We ran GGA-PBEsol on Pb3SiSe in Imma and found that its near-Fermi-level density of states (DOS, window half-width ≈ 0.2 eV) is 0.366 states/eV per atom.

When intermetallic AuIn2 in Fm-3m (-0.75% uniaxial deformation along [111]) is calculated with HISS, the near-Fermi-level density of states (DOS, window half-width ≈ 0.2 eV) is 0.293 states/eV per atom and the mean Fermi velocity ⟨vF⟩ is 14.16 10⁵ m/s.

When intermetallic Fe3Ni2 in I4/mmm is calculated with r²SCAN+rVV10, the near-Fermi-level density of states (DOS, window half-width ≈ 0.2 eV) is 0.914 states/eV per atom, the spin polarization near the Fermi level is -72.47 % and the largest atomic spin magnetic moment is 2.861 μB. Experimentally, Fe0.6Ni0.4 (alloy, Fm-3m) has an ordered moment of 2.44 μB (polycrystal, for Fe, 298 K, disordered, neutron scattering).

We ran r²SCAN+rVV10 on intermetallic PtAu4 in Immm and found that its near-Fermi-level density of states (DOS, window half-width ≈ 0.2 eV) is 0.345 states/eV per atom.

We ran GGA-PBEsol on Co4Ta2Si3Ge in Amm2 (on the lattice of Co4V2Si3Ge) and found that its near-Fermi-level density of states (DOS, window half-width ≈ 0.2 eV) is 0.472 states/eV per atom.

We ran r²SCAN+D3(BJ)-ATM on SnVS4 (tin vanadium sulfide) in P-3m1 and found that its near-Fermi-level density of states (DOS, window half-width ≈ 0.2 eV) is 0.308 states/eV per atom, its spin polarization near the Fermi level is 96.53 %, its largest atomic spin magnetic moment is 1.181 μB and its atomic orbital magnetic moment (most magnetic element) is -0.018 μB.

When zeta′-Au5Sn (-1.5% isotropic strain within the (0001) plane) is calculated with r²SCAN (remark: doubtful: the k-mesh, or the interpolation on it, may be too coarse), the near-Fermi-level density of states (DOS, window half-width ≈ 0.2 eV) is 0.254 states/eV per atom and the strain energy per atom is 4.437 meV per atom.

We ran PBEsol+SOC on intermetallic Mn7Fe in Fm-3m and found that its near-Fermi-level density of states (DOS, window half-width ≈ 0.2 eV) is 1.450 states/eV per atom.

When Ti3VB4 (titanium vanadium boride) in Cm (+1.5% uniaxial deformation along [100]) is calculated with TM, the near-Fermi-level density of states (DOS, window half-width ≈ 0.2 eV) is 0.475 states/eV per atom.

We ran r²SCAN+SOC on MnB in Cmcm (+3% biaxial strain in the (001) plane) and found that its near-Fermi-level density of states (DOS, window half-width ≈ 0.2 eV) is 0.339 states/eV per atom, its largest atomic spin magnetic moment is 2.318 μB and its largest magnitude of the atomic orbital moment μL is 0.014 μB.

When LuCuCoP2 (lutetium copper cobalt phosphide) in I-4m2 is calculated with WC, the near-Fermi-level density of states (DOS, window half-width ≈ 0.2 eV) is 0.302 states/eV per atom.

When intermetallic CaYAg2Sn2 in P-3m1 is calculated with r²SCAN, the near-Fermi-level density of states (DOS, window half-width ≈ 0.2 eV) is 0.422 states/eV per atom.

When WNiP (tungsten nickel phosphide) in P-62m (-1.2% uniaxial deformation along [0001]) is calculated with mBEEF, the near-Fermi-level density of states (DOS, window half-width ≈ 0.2 eV) is 0.677 states/eV per atom.

We ran PBEsol+SOC on intermetallic LuMg2La in Fm-3m and found that its near-Fermi-level density of states (DOS, window half-width ≈ 0.2 eV) is 1.054 states/eV per atom.

We ran r²SCAN on Sb2RuFeO6 in Cm (-4.5% [100] uniaxial strain, lateral dimensions fixed) and found that its near-Fermi-level density of states (DOS, window half-width ≈ 0.2 eV) is 0.273 states/eV per atom, its spin polarization near the Fermi level is -99.44 %, its largest atomic spin magnetic moment is 4.050 μB, its strain energy per atom is 13.45 meV per atom and its axial stress under uniaxial loading (tensile positive) is -7.086 GPa.

We ran rev-vdW-DF2 on Mg2ZnS2Te in P3m1 (keeping the Mg2SnS2Te lattice) and found that its near-Fermi-level density of states (DOS, window half-width ≈ 0.2 eV) is 0.081 states/eV per atom.